Computed values

DFT (PBEsol) run on (100)-oriented ordered PtGe0.5Si0.5 surface (Pmn21, no. 31), film thickness 3.6 Å finished: average nearest-neighbor distance = 2.440 Å, slab thickness d between the centres of the outermost atoms = 2.987 Å, shortest interatomic distance = 2.405 Å
DFT (PBE) run on (11-20)-oriented ordered Hf0.5Zr0.5N surface (P-6m2, no. 187), film thickness 9.5 Å finished: average nearest-neighbor distance = 2.185 Å, slab thickness d between the centres of the outermost atoms = 7.925 Å, shortest interatomic distance = 2.074 Å
DFT (PBEsol) run on (10-10)-oriented TiNbRu4Al2 surface (R-3m, no. 166), film thickness 3.7 Å finished: average nearest-neighbor distance = 2.445 Å, slab thickness d between the centres of the outermost atoms = 2.631 Å, shortest interatomic distance = 2.222 Å
DFT (PBEsol) run on orthorhombic tridymite (SiO2) (C2221), (110) surface, 13.1 Å film finished: average nearest-neighbor distance = 1.586 Å, slab thickness d between the centres of the outermost atoms = 11.60 Å, shortest interatomic distance = 1.531 Å
DFT (PBE) run on (010)-oriented TiNbB2 surface (Amm2, no. 38), film thickness 9.9 Å finished: average nearest-neighbor distance = 2.062 Å, slab thickness d between the centres of the outermost atoms = 8.104 Å, shortest interatomic distance = 1.748 Å
DFT (PBE) run on Ta3CN2 (Amm2), (010) surface, 13.8 Å film finished: average nearest-neighbor distance = 2.067 Å, slab thickness d between the centres of the outermost atoms = 12.87 Å, shortest interatomic distance = 1.977 Å
DFT (PBEsol) run on Mn3Pt (P63/mmc), (0001) surface, 8.0 Å film (remark: doubtful) finished: average nearest-neighbor distance = 2.350 Å, slab thickness d between the centres of the outermost atoms = 6.022 Å, shortest interatomic distance = 2.282 Å
DFT (PBE) run on TaNbTc2 (Fm-3m), (110) surface, 9.0 Å film finished: average nearest-neighbor distance = 2.676 Å, slab thickness d between the centres of the outermost atoms = 6.702 Å, shortest interatomic distance = 2.628 Å
DFT (PBEsol) run on (100)-oriented HfTiN surface (Pmn21, no. 31), film thickness 4.7 Å finished: average nearest-neighbor distance = 2.011 Å, slab thickness d between the centres of the outermost atoms = 3.048 Å, shortest interatomic distance = 1.923 Å
DFT (PBE) run on (010)-oriented KScBr4 surface (Cmmm, no. 65), film thickness 15.9 Å finished: average nearest-neighbor distance = 2.753 Å, slab thickness d between the centres of the outermost atoms = 14.37 Å, shortest interatomic distance = 2.589 Å
DFT (PBEsol) run on (010)-oriented Ga2GeSiO7 surface (Cm, no. 8), film thickness 8.2 Å finished: average nearest-neighbor distance = 1.729 Å, slab thickness d between the centres of the outermost atoms = 7.335 Å, shortest interatomic distance = 1.616 Å
PBE+D3(BJ) run on HfSnS2Te2 (Pm), sheet, 2 layers finished: average nearest-neighbor distance = 2.657 Å, distance between the outermost atomic planes = 9.711 Å, mean interlayer d-spacing = 6.406 Å
DFT (PBEsol) run on GdZnSi (P-6m2), (11-20) surface, 10.2 Å film finished: average nearest-neighbor distance = 2.581 Å, slab thickness d between the centres of the outermost atoms = 8.320 Å, shortest interatomic distance = 2.340 Å
DFT-LDA run on (110)-oriented VN surface (F-43m, no. 216), film thickness 4.6 Å finished: average nearest-neighbor distance = 1.832 Å, slab thickness d between the centres of the outermost atoms = 3.448 Å, shortest interatomic distance = 1.783 Å
DFT (PBE) run on (110)-oriented NiCu3 surface (Pmmm, no. 47), film thickness 8.3 Å finished: average nearest-neighbor distance = 2.501 Å, slab thickness d between the centres of the outermost atoms = 6.258 Å, shortest interatomic distance = 2.460 Å
DFT (PBE) run on (110)-oriented thortveitite-type Y2Si2O7 surface, film thickness 5.4 Å finished: average nearest-neighbor distance = 1.743 Å, slab thickness d between the centres of the outermost atoms = 4.144 Å, shortest interatomic distance = 1.628 Å